Relaxed structures from a DFT study of AlCl adsorbed on Al/Cu-terminated η2-CuAl(001) (axes b < c < a)

They can include metastable forms and reference structures, such as a clean host or a free molecule. Learned potentials proposed many of the starting structures, and made any amorphous part.

A slab (Al61ClCu55), relaxed in rev-vdW-DF2 with the first 80 atoms held:
117
Lattice="11.861 0 0 -5.7262 10.3872 0 0 0 27.5" pbc="T T F"
Al 3.222 1.439 6
Cu 5.719 1.651 6.026
Al -0.295 3.516 6
Cu 2.202 3.728 6.026
Al 8.048 5.594 6
Cu -1.315 5.806 6.026
Al 4.531 7.671 6
Cu 7.028 7.883 6.026
Al 1.013 9.749 6
Cu 3.511 9.961 6.026
Al 8.217 1.863 6.053
Al 4.699 3.94 6.053
Al 1.182 6.018 6.053
Al -2.335 8.095 6.053
Al 6.008 10.173 6.053
Cu 1.074 1.818 7.314
Cu 9.417 3.895 7.314
Cu 5.9 5.973 7.314
Cu 2.382 8.05 7.314
Cu -1.135 10.128 7.314
Cu 10.333 1.429 7.399
Cu 6.815 3.507 7.399
Cu 3.298 5.584 7.399
Cu -0.219 7.662 7.399
Cu -3.737 9.739 7.399
Al 5.745 1.694 8.638
Al 2.228 3.772 8.638
Al -1.29 5.849 8.638
Al 7.054 7.926 8.638
Al 3.536 10.004 8.638
Al 2.954 0.985 8.86
Al -0.563 3.063 8.86
Al 7.78 5.14 8.86
Al 4.263 7.217 8.86
Al 0.745 9.295 8.86
Al 0.163 0.276 9.083
Al 8.507 2.353 9.083
Al 4.989 4.431 9.083
Al 1.472 6.508 9.083
Al -2.046 8.586 9.083
Cu 7.436 0.541 10.321
Cu 3.919 2.618 10.321
Cu 0.401 4.696 10.321
Cu -3.116 6.773 10.321
Cu 5.227 8.851 10.321
Cu 4.834 0.152 10.406
Cu 1.317 2.229 10.406
Cu -2.201 4.307 10.406
Cu 6.143 6.384 10.406
Cu 2.625 8.462 10.406
Al 9.552 0.107 11.668
Cu 0.189 0.319 11.694
Al 2.686 0.531 11.72
Al 6.035 2.185 11.668
Cu 8.532 2.397 11.694
Al -0.832 2.608 11.72
Al 2.517 4.262 11.668
Cu 5.015 4.474 11.694
Al 7.512 4.686 11.72
Al -1 6.34 11.668
Cu 1.497 6.551 11.694
Al 3.995 6.763 11.72
Al -4.518 8.417 11.668
Cu -2.02 8.629 11.694
Al 0.477 8.841 11.72
Cu 7.404 0.486 12.982
Cu 3.886 2.564 12.982
Cu 0.369 4.641 12.982
Cu -3.148 6.718 12.982
Cu 5.195 8.796 12.982
Cu 4.802 0.097 13.067
Cu 1.284 2.175 13.067
Cu -2.233 4.252 13.067
Cu 6.111 6.33 13.067
Cu 2.593 8.407 13.067
Al 0.214 0.362 14.305
Al 8.557 2.44 14.305
Al 5.04 4.517 14.305
Al 1.523 6.595 14.305
Al -1.995 8.672 14.305
Al 5.778 1.765 14.515
Al 2.266 3.841 14.526
Al 7.087 7.995 14.533
Al 3.571 10.066 14.526
Al -1.268 5.871 14.598
Al 2.986 1.034 14.749
Al -0.518 3.085 14.737
Al 7.774 5.186 14.731
Al 4.288 7.259 14.738
Al 0.759 9.35 14.765
Cu 10.238 1.278 16.066
Cu 6.726 3.353 16.063
Cu 0.639 5.129 16.149
Cu 3.194 5.458 16.078
Cu -2.857 7.186 16.11
Cu -0.274 7.519 16.059
Cu -3.793 9.59 16.079
Cu 7.675 0.956 16.178
Cu 4.165 3.061 16.15
Cu 5.491 9.286 16.165
Al 0.587 0.989 17.104
Al 8.928 3.073 17.122
Al 5.402 5.138 17.115
Cu 3.029 1.169 17.25
Cu -0.475 3.198 17.225
Cu 7.855 5.286 17.215
Cu 4.378 7.367 17.229
Al 5.481 1.277 17.266
Al 1.995 3.423 17.327
Al 6.858 7.546 17.317
Cu 0.792 9.408 17.29
Al 3.265 9.557 17.267
Al 1.9 7.126 17.375
Al -1.717 9.296 17.411
Al -1.523 5.452 17.519
Al -0.626 7.449 18.846
Cl 1.479 6.808 19.699

A slab (Al61ClCu55), relaxed in rev-vdW-DF2 with the first 80 atoms held:
117
Lattice="11.861 0 0 -5.7262 10.3872 0 0 0 27.5" pbc="T T F"
Al 3.222 1.439 6
Cu 5.719 1.651 6.026
Al -0.295 3.516 6
Cu 2.202 3.728 6.026
Al 8.048 5.594 6
Cu -1.315 5.806 6.026
Al 4.531 7.671 6
Cu 7.028 7.883 6.026
Al 1.013 9.749 6
Cu 3.511 9.961 6.026
Al 8.217 1.863 6.053
Al 4.699 3.94 6.053
Al 1.182 6.018 6.053
Al -2.335 8.095 6.053
Al 6.008 10.173 6.053
Cu 1.074 1.818 7.314
Cu 9.417 3.895 7.314
Cu 5.9 5.973 7.314
Cu 2.382 8.05 7.314
Cu -1.135 10.128 7.314
Cu 10.333 1.429 7.399
Cu 6.815 3.507 7.399
Cu 3.298 5.584 7.399
Cu -0.219 7.662 7.399
Cu -3.737 9.739 7.399
Al 5.745 1.694 8.638
Al 2.228 3.772 8.638
Al -1.29 5.849 8.638
Al 7.054 7.926 8.638
Al 3.536 10.004 8.638
Al 2.954 0.985 8.86
Al -0.563 3.063 8.86
Al 7.78 5.14 8.86
Al 4.263 7.217 8.86
Al 0.745 9.295 8.86
Al 0.163 0.276 9.083
Al 8.507 2.353 9.083
Al 4.989 4.431 9.083
Al 1.472 6.508 9.083
Al -2.046 8.586 9.083
Cu 7.436 0.541 10.321
Cu 3.919 2.618 10.321
Cu 0.401 4.696 10.321
Cu -3.116 6.773 10.321
Cu 5.227 8.851 10.321
Cu 4.834 0.152 10.406
Cu 1.317 2.229 10.406
Cu -2.201 4.307 10.406
Cu 6.143 6.384 10.406
Cu 2.625 8.462 10.406
Al 9.552 0.107 11.668
Cu 0.189 0.319 11.694
Al 2.686 0.531 11.72
Al 6.035 2.185 11.668
Cu 8.532 2.397 11.694
Al -0.832 2.608 11.72
Al 2.517 4.262 11.668
Cu 5.015 4.474 11.694
Al 7.512 4.686 11.72
Al -1 6.34 11.668
Cu 1.497 6.551 11.694
Al 3.995 6.763 11.72
Al -4.518 8.417 11.668
Cu -2.02 8.629 11.694
Al 0.477 8.841 11.72
Cu 7.404 0.486 12.982
Cu 3.886 2.564 12.982
Cu 0.369 4.641 12.982
Cu -3.148 6.718 12.982
Cu 5.195 8.796 12.982
Cu 4.802 0.097 13.067
Cu 1.284 2.175 13.067
Cu -2.233 4.252 13.067
Cu 6.111 6.33 13.067
Cu 2.593 8.407 13.067
Al 0.214 0.362 14.305
Al 8.557 2.44 14.305
Al 5.04 4.517 14.305
Al 1.523 6.595 14.305
Al -1.995 8.672 14.305
Al 5.785 1.762 14.53
Al 7.094 7.994 14.53
Al 3.576 10.071 14.54
Al 2.277 3.78 14.576
Al -1.307 5.896 14.576
Al 3.005 1.002 14.737
Al 7.77 5.193 14.736
Al -0.543 3.096 14.765
Al 4.287 7.276 14.753
Al 0.785 9.344 14.753
Cu 0.619 5.065 15.93
Cu 3.181 5.478 16.032
Cu -0.255 7.507 16.032
Cu 10.255 1.297 16.094
Cu 6.74 3.36 16.069
Cu -3.828 9.602 16.069
Cu 7.702 0.964 16.181
Cu 4.182 3.066 16.194
Cu -2.851 7.22 16.194
Cu 5.469 9.288 16.181
Al 0.602 1.03 17.125
Al 8.955 3.102 17.125
Al 5.39 5.14 17.112
Al -1.618 9.279 17.113
Cu 3.05 1.146 17.23
Cu 7.875 5.301 17.229
Al 5.524 1.289 17.3
Cu -0.443 3.267 17.31
Cu 4.313 7.348 17.256
Al 6.806 7.537 17.3
Cu 0.835 9.401 17.256
Al 3.258 9.532 17.285
Al 2.07 3.472 17.466
Al -1.476 5.568 17.471
Al 1.756 6.989 17.586
Al 0.633 5.085 19.04
Cl 0.34 4.61 21.111

A slab (Al61ClCu55), relaxed in rev-vdW-DF2 with the first 80 atoms held:
117
Lattice="11.861 0 0 -5.7262 10.3872 0 0 0 27.5" pbc="T T F"
Al 3.222 1.439 6
Cu 5.719 1.651 6.026
Al -0.295 3.516 6
Cu 2.202 3.728 6.026
Al 8.048 5.594 6
Cu -1.315 5.806 6.026
Al 4.531 7.671 6
Cu 7.028 7.883 6.026
Al 1.013 9.749 6
Cu 3.511 9.961 6.026
Al 8.217 1.863 6.053
Al 4.699 3.94 6.053
Al 1.182 6.018 6.053
Al -2.335 8.095 6.053
Al 6.008 10.173 6.053
Cu 1.074 1.818 7.314
Cu 9.417 3.895 7.314
Cu 5.9 5.973 7.314
Cu 2.382 8.05 7.314
Cu -1.135 10.128 7.314
Cu 10.333 1.429 7.399
Cu 6.815 3.507 7.399
Cu 3.298 5.584 7.399
Cu -0.219 7.662 7.399
Cu -3.737 9.739 7.399
Al 5.745 1.694 8.638
Al 2.228 3.772 8.638
Al -1.29 5.849 8.638
Al 7.054 7.926 8.638
Al 3.536 10.004 8.638
Al 2.954 0.985 8.86
Al -0.563 3.063 8.86
Al 7.78 5.14 8.86
Al 4.263 7.217 8.86
Al 0.745 9.295 8.86
Al 0.163 0.276 9.083
Al 8.507 2.353 9.083
Al 4.989 4.431 9.083
Al 1.472 6.508 9.083
Al -2.046 8.586 9.083
Cu 7.436 0.541 10.321
Cu 3.919 2.618 10.321
Cu 0.401 4.696 10.321
Cu -3.116 6.773 10.321
Cu 5.227 8.851 10.321
Cu 4.834 0.152 10.406
Cu 1.317 2.229 10.406
Cu -2.201 4.307 10.406
Cu 6.143 6.384 10.406
Cu 2.625 8.462 10.406
Al 9.552 0.107 11.668
Cu 0.189 0.319 11.694
Al 2.686 0.531 11.72
Al 6.035 2.185 11.668
Cu 8.532 2.397 11.694
Al -0.832 2.608 11.72
Al 2.517 4.262 11.668
Cu 5.015 4.474 11.694
Al 7.512 4.686 11.72
Al -1 6.34 11.668
Cu 1.497 6.551 11.694
Al 3.995 6.763 11.72
Al -4.518 8.417 11.668
Cu -2.02 8.629 11.694
Al 0.477 8.841 11.72
Cu 7.404 0.486 12.982
Cu 3.886 2.564 12.982
Cu 0.369 4.641 12.982
Cu -3.148 6.718 12.982
Cu 5.195 8.796 12.982
Cu 4.802 0.097 13.067
Cu 1.284 2.175 13.067
Cu -2.233 4.252 13.067
Cu 6.111 6.33 13.067
Cu 2.593 8.407 13.067
Al 0.214 0.362 14.305
Al 8.557 2.44 14.305
Al 5.04 4.517 14.305
Al 1.523 6.595 14.305
Al -1.995 8.672 14.305
Al -1.246 5.914 14.519
Al 7.089 7.987 14.527
Al 3.573 10.073 14.519
Al 5.779 1.732 14.578
Al 2.245 3.82 14.578
Al -0.568 3.118 14.734
Al 7.806 5.185 14.739
Al 4.289 7.261 14.739
Al 0.796 9.318 14.734
Al 2.984 1.036 14.762
Cu 10.235 1.294 16.055
Cu 4.176 3.055 16.135
Cu 6.711 3.393 16.076
Cu 3.249 5.438 16.076
Cu -0.291 7.51 16.055
Cu -3.826 9.588 16.072
Cu 7.691 0.979 16.174
Cu 0.662 5.131 16.174
Cu -2.854 7.212 16.161
Cu 5.485 9.292 16.161
Al 0.575 1.015 17.114
Al 8.904 3.064 17.133
Al 1.903 7.199 17.132
Al -1.597 9.304 17.114
Cu 3.027 1.108 17.246
Cu -0.498 3.217 17.234
Cu 7.878 5.298 17.228
Cu 4.354 7.379 17.228
Cu 0.849 9.427 17.234
Al -1.517 5.463 17.298
Al 6.806 7.507 17.273
Al 3.308 9.618 17.298
Al 5.388 5.105 17.371
Al 5.61 1.306 17.483
Al 1.953 3.466 17.483
Al 3.992 2.743 18.906
Cl 5.1 4.617 19.689

A slab (Al61ClCu55), relaxed in rev-vdW-DF2 with the first 80 atoms held:
117
Lattice="11.861 0 0 -5.7262 10.3872 0 0 0 27.5" pbc="T T F"
Al 3.222 1.439 6
Cu 5.719 1.651 6.026
Al -0.295 3.516 6
Cu 2.202 3.728 6.026
Al 8.048 5.594 6
Cu -1.315 5.806 6.026
Al 4.531 7.671 6
Cu 7.028 7.883 6.026
Al 1.013 9.749 6
Cu 3.511 9.961 6.026
Al 8.217 1.863 6.053
Al 4.699 3.94 6.053
Al 1.182 6.018 6.053
Al -2.335 8.095 6.053
Al 6.008 10.173 6.053
Cu 1.074 1.818 7.314
Cu 9.417 3.895 7.314
Cu 5.9 5.973 7.314
Cu 2.382 8.05 7.314
Cu -1.135 10.128 7.314
Cu 10.333 1.429 7.399
Cu 6.815 3.507 7.399
Cu 3.298 5.584 7.399
Cu -0.219 7.662 7.399
Cu -3.737 9.739 7.399
Al 5.745 1.694 8.638
Al 2.228 3.772 8.638
Al -1.29 5.849 8.638
Al 7.054 7.926 8.638
Al 3.536 10.004 8.638
Al 2.954 0.985 8.86
Al -0.563 3.063 8.86
Al 7.78 5.14 8.86
Al 4.263 7.217 8.86
Al 0.745 9.295 8.86
Al 0.163 0.276 9.083
Al 8.507 2.353 9.083
Al 4.989 4.431 9.083
Al 1.472 6.508 9.083
Al -2.046 8.586 9.083
Cu 7.436 0.541 10.321
Cu 3.919 2.618 10.321
Cu 0.401 4.696 10.321
Cu -3.116 6.773 10.321
Cu 5.227 8.851 10.321
Cu 4.834 0.152 10.406
Cu 1.317 2.229 10.406
Cu -2.201 4.307 10.406
Cu 6.143 6.384 10.406
Cu 2.625 8.462 10.406
Al 9.552 0.107 11.668
Cu 0.189 0.319 11.694
Al 2.686 0.531 11.72
Al 6.035 2.185 11.668
Cu 8.532 2.397 11.694
Al -0.832 2.608 11.72
Al 2.517 4.262 11.668
Cu 5.015 4.474 11.694
Al 7.512 4.686 11.72
Al -1 6.34 11.668
Cu 1.497 6.551 11.694
Al 3.995 6.763 11.72
Al -4.518 8.417 11.668
Cu -2.02 8.629 11.694
Al 0.477 8.841 11.72
Cu 7.404 0.486 12.982
Cu 3.886 2.564 12.982
Cu 0.369 4.641 12.982
Cu -3.148 6.718 12.982
Cu 5.195 8.796 12.982
Cu 4.802 0.097 13.067
Cu 1.284 2.175 13.067
Cu -2.233 4.252 13.067
Cu 6.111 6.33 13.067
Cu 2.593 8.407 13.067
Al 0.214 0.362 14.305
Al 8.557 2.44 14.305
Al 5.04 4.517 14.305
Al 1.523 6.595 14.305
Al -1.995 8.672 14.305
Al 5.783 1.755 14.526
Al 2.271 3.834 14.532
Al 7.096 7.994 14.526
Al 3.582 10.067 14.516
Al -1.281 5.879 14.598
Al 2.978 1.027 14.738
Al -0.52 3.08 14.731
Al 7.778 5.191 14.738
Al 4.29 7.269 14.749
Al 0.787 9.334 14.765
Cu 10.242 1.276 16.063
Cu 6.73 3.35 16.067
Cu 0.637 5.122 16.109
Cu 3.195 5.463 16.079
Cu -0.318 7.545 16.058
Cu 5.497 9.28 16.149
Cu -3.796 9.586 16.078
Cu 7.684 0.95 16.178
Cu 4.173 3.059 16.165
Cu -2.851 7.19 16.151
Al 0.584 0.979 17.115
Al 8.934 3.07 17.123
Al 5.409 5.146 17.105
Cu 3.031 1.157 17.229
Cu -0.471 3.198 17.216
Cu 7.857 5.282 17.226
Cu 4.388 7.372 17.25
Al 5.485 1.241 17.267
Al 1.989 3.417 17.316
Al 6.86 7.553 17.326
Cu 0.822 9.391 17.291
Al 3.299 9.572 17.267
Al 1.935 7.14 17.408
Al -1.712 9.258 17.379
Al -1.524 5.452 17.521
Al -0.207 7.204 18.846
Cl -1.782 8.741 19.704

A slab (Al61ClCu55), relaxed in rev-vdW-DF2 with the first 80 atoms held:
117
Lattice="11.861 0 0 -5.7262 10.3872 0 0 0 27.5" pbc="T T F"
Al 3.222 1.439 6
Cu 5.719 1.651 6.026
Al -0.295 3.516 6
Cu 2.202 3.728 6.026
Al 8.048 5.594 6
Cu -1.315 5.806 6.026
Al 4.531 7.671 6
Cu 7.028 7.883 6.026
Al 1.013 9.749 6
Cu 3.511 9.961 6.026
Al 8.217 1.863 6.053
Al 4.699 3.94 6.053
Al 1.182 6.018 6.053
Al -2.335 8.095 6.053
Al 6.008 10.173 6.053
Cu 1.074 1.818 7.314
Cu 9.417 3.895 7.314
Cu 5.9 5.973 7.314
Cu 2.382 8.05 7.314
Cu -1.135 10.128 7.314
Cu 10.333 1.429 7.399
Cu 6.815 3.507 7.399
Cu 3.298 5.584 7.399
Cu -0.219 7.662 7.399
Cu -3.737 9.739 7.399
Al 5.745 1.694 8.638
Al 2.228 3.772 8.638
Al -1.29 5.849 8.638
Al 7.054 7.926 8.638
Al 3.536 10.004 8.638
Al 2.954 0.985 8.86
Al -0.563 3.063 8.86
Al 7.78 5.14 8.86
Al 4.263 7.217 8.86
Al 0.745 9.295 8.86
Al 0.163 0.276 9.083
Al 8.507 2.353 9.083
Al 4.989 4.431 9.083
Al 1.472 6.508 9.083
Al -2.046 8.586 9.083
Cu 7.436 0.541 10.321
Cu 3.919 2.618 10.321
Cu 0.401 4.696 10.321
Cu -3.116 6.773 10.321
Cu 5.227 8.851 10.321
Cu 4.834 0.152 10.406
Cu 1.317 2.229 10.406
Cu -2.201 4.307 10.406
Cu 6.143 6.384 10.406
Cu 2.625 8.462 10.406
Al 9.552 0.107 11.668
Cu 0.189 0.319 11.694
Al 2.686 0.531 11.72
Al 6.035 2.185 11.668
Cu 8.532 2.397 11.694
Al -0.832 2.608 11.72
Al 2.517 4.262 11.668
Cu 5.015 4.474 11.694
Al 7.512 4.686 11.72
Al -1 6.34 11.668
Cu 1.497 6.551 11.694
Al 3.995 6.763 11.72
Al -4.518 8.417 11.668
Cu -2.02 8.629 11.694
Al 0.477 8.841 11.72
Cu 7.404 0.486 12.982
Cu 3.886 2.564 12.982
Cu 0.369 4.641 12.982
Cu -3.148 6.718 12.982
Cu 5.195 8.796 12.982
Cu 4.802 0.097 13.067
Cu 1.284 2.175 13.067
Cu -2.233 4.252 13.067
Cu 6.111 6.33 13.067
Cu 2.593 8.407 13.067
Al 0.214 0.362 14.305
Al 8.557 2.44 14.305
Al 5.04 4.517 14.305
Al 1.523 6.595 14.305
Al -1.995 8.672 14.305
Al 5.781 1.764 14.519
Al 7.097 7.992 14.519
Al 3.572 10.065 14.528
Al 2.262 3.811 14.577
Al -1.272 5.898 14.577
Al 3.005 1.008 14.734
Al 7.776 5.196 14.734
Al 4.289 7.263 14.739
Al 0.772 9.339 14.739
Al -0.533 3.113 14.764
Cu 10.243 1.278 16.073
Cu 6.718 3.371 16.056
Cu 0.66 5.134 16.139
Cu 3.194 5.471 16.077
Cu -0.269 7.516 16.076
Cu -3.808 9.588 16.056
Cu 7.693 0.983 16.161
Cu 4.174 3.057 16.174
Cu -2.856 7.208 16.174
Cu 5.49 9.289 16.161
Al 0.611 0.993 17.115
Al 8.919 3.093 17.114
Al 5.387 5.142 17.132
Al -1.615 9.276 17.133
Cu 3.057 1.116 17.234
Cu -0.491 3.186 17.248
Cu 7.846 5.295 17.234
Cu 4.359 7.375 17.23
Cu 0.837 9.456 17.229
Al 5.517 1.308 17.298
Al 6.826 7.541 17.298
Al 3.288 9.584 17.273
Al 1.869 7.182 17.372
Al 2.091 3.381 17.48
Al -1.565 5.543 17.482
Al 0.479 4.824 18.9
Cl 1.578 6.695 19.69
